First-principles data

According to SevenNet-0 (machine-learned potential), La4Y4SnGe3O2 (Amm2, orthorhombic) has a K_0 of 69 GPa. At the PBEsol level, Ga substituting for B in CrB-type NbB (Cmcm, orthorhombic) (site fraction 1/14) shows a DOS near E_F (about ±0.4 eV) of 0.249 states/eV per atom. At the r2SCAN+rVV10 level, a neutral vacant S site (site 4 of 4) in TaSn3S8 (P2/m, monoclinic) (supercell size: 24 atoms, reference: pure elements) (remark: doubtful: it includes the strain energy of another functional's geometry) shows a ΔE_f of 2.28 eV. At the PBEsol level, β-Co (110) (3.7 Å thick film) shows an E_vac − E_F of 4.48 eV. As measured, Co (fcc, Fm-3m) has a work function of 5 eV. According to r²SCAN, Cu8P (I4/mmm) has a lattice parameter a of 7.592 Å and a cell parameter along the c axis of 3.613 Å. According to MS-B86bl, Ga substituting for Sb in NbSiSb (P4/nmm, tetragonal) (site fraction 1/8) (remark: doubtful: it includes the strain energy of another functional's geometry) has an energy of substitution of 0.16 eV. According to HSE06+D3, Zr3TiSe8 (R-3m, rhombohedral) has a lattice parameter a of 7.445 Å, a cell parameter along the c axis of 19.41 Å, a crystal density of 5.096 g/cc, a mean nearest-neighbour (NN) spacing of 2.614 Å and an average spacing between adjacent layers of 6.472 Å. At the r²SCAN level, Sc3HfSn2C2 (11-20) (P3m1, trigonal) (5.0 Å thick film) shows an E_vac − E_F of 3.24 eV. According to HSE06, Cd substituting for Ni in hexagonal Ni3Sn (site fraction 1/18) has a DOS near E_F (about ±0.4 eV) of 0.378 states/eV per atom. According to PET-OMAD-S (machine-learned potential), a neutral Nb vacancy in Nb2WMo (P4/mmm) (32-atom cell, from the pure elements) has a ΔE_f of 4.61 eV. At the HSE06 level, SrLa5Au6 (Cmmm, orthorhombic) shows a DOS near E_F (about ±0.4 eV) of 0.636 states/eV per atom. According to r²SCAN, PtPdTe2Se2 (010) (P21/c, monoclinic) (6.5 Å thick film) has an ionization potential of 5.33 eV. At the PBEsol level, Ti3W4 (R-3m) shows a cell volume per atom of 15.7 Å³/atom. According to r2SCAN+D3(BJ)+SOC, a neutral vacant P site (next to 3 Ga and 1 In) in In2Ga3P2Sb3 (Cm, monoclinic) (supercell size: 30 atoms, reference: pure elements) (remark: doubtful) has a ΔE_f of 2.46 eV. At the MS-B86bl level, a neutral Zr-on-Y antisite in Mg6Y2Zr (P6/mmm) (27-atom cell) shows a DOS near E_F (about ±0.4 eV) of 0.833 states/eV per atom. At the GAM level, a neutral Au antisite on the Sn site (next to 1 Ag, 2 Au and 3 Pd) in Pd2AuAgSn4 (P2/m, monoclinic) (simulation box of 32 atoms) shows a DOS near E_F (about ±0.4 eV) of 0.400 states/eV per atom.